With r²SCAN with HSE06's shift, we obtain for amorphous Ti62Ge27Zr11 oxide (remark: a learned potential made the glass) a calculated Tauc gap of 4.14 eV and a refractive index at 633 nm of 2.216.
With r²SCAN with HSE06's shift, we obtain for Nb2O5–La2O3 glass (57 mol% Nb2O5, 43 mol% La2O3) (remark: a learned potential made the glass) a calculated Tauc gap of 4.58 eV and a refractive index at 633 nm of 2.070.
With r2SCAN, we obtain for GeO2–La2O3–TeO2 glass (73.8 mol% GeO2, 2.6 mol% La2O3, 23.6 mol% TeO2) (remark: a learned potential made the glass) a static dielectric constant of 9.13.
Calculations on In2O3–HfO2–Ga2O3 glass (38.5 mol% In2O3, 46.2 mol% HfO2, 15.4 mol% Ga2O3) with r²SCAN+rVV10 (remark: a learned potential made the glass) yield a density of 7.296 g/cm³, a Young's modulus of 105 GPa, a mean coordination of the cations of 5.52, a mean bond length of 2.087 Å and a formation energy of -2.45 eV/atom.
Calculations on HfO2–Y2O3–Al2O3 glass (71 mol% HfO2, 23.2 mol% Y2O3, 5.8 mol% Al2O3) with r²SCAN+rVV10 (remark: a learned potential made the glass) yield a density of 7.527 g/cm³, a Young's modulus of 132 GPa, a mean coordination of the cations of 6.29, a mean bond length of 2.163 Å and a formation energy of -3.75 eV/atom.
Calculations on HfO2–ZrO2–Y2O3–SiO2 glass (51.9 mol% HfO2, 32.8 mol% ZrO2, 5.8 mol% Y2O3, 9.5 mol% SiO2) with r²SCAN with HSE06's shift (remark: a learned potential made the glass) yield a calculated Tauc gap of 5.33 eV and a refractive index at 633 nm of 2.058.
Calculations on Fe37Co34W12B17 glass (at.%) with r2SCAN (remark: a learned potential made the glass) yield a density of 9.774 g/cm³, a mean coordination of 12.2, a mean bond length of 2.498 Å and a formation energy of 0.0951 eV/atom.
Calculations on HfO2–Ta2O5 glass (80.2 mol% HfO2, 19.8 mol% Ta2O5) with r2SCAN (remark: a learned potential made the glass) yield a static dielectric constant of 18.4.
With r²SCAN with HSE06's shift, we obtain for amorphous As13Se58S29 (remark: a learned potential made the glass; this method failed a lab check: Tauc gap, between like materials) a calculated Tauc gap of 1.76 eV.
With r²SCAN+rVV10, we obtain for SnO2–In2O3–ZrO2–Al2O3 glass (63.6 mol% SnO2, 11 mol% In2O3, 20.8 mol% ZrO2, 4.6 mol% Al2O3) (remark: a learned potential made the glass) a density of 6.230 g/cm³, a Young's modulus of 126 GPa, a mean coordination of the cations of 5.85, a mean bond length of 2.076 Å and a formation energy of -2.21 eV/atom.
Calculations on Si0.53Ca0.47O1.19N0.23 glass with r2SCAN (remark: a learned potential made the glass) yield a static dielectric constant of 9.33.
With r²SCAN with HSE06's shift, we obtain for Ge12Sb12Se76 glass (at.%) (remark: a learned potential made the glass) a refractive index at 1550 nm of 2.790.
With r2SCAN, we obtain for amorphous As31S41Se28 (remark: a learned potential made the glass) a static dielectric constant of 9.19.
With r2SCAN, we obtain for amorphous Zn46Sn23Ge17W14 oxide (remark: a learned potential made the glass) a static dielectric constant of 12.8.
Calculations on C36Si64 glass (density 2.368 g/cm³) with r²SCAN+rVV10 (remark: a learned potential made the glass) yield a pressure of -5.9 GPa.
With r²SCAN+rVV10, we obtain for Ga16Ge40Te44 glass (at.%) (remark: a learned potential made the glass) a density of 5.467 g/cm³, a Young's modulus of 38.5 GPa, a mean coordination of 3.28, a mean bond length of 2.634 Å and a formation energy of -0.0335 eV/atom.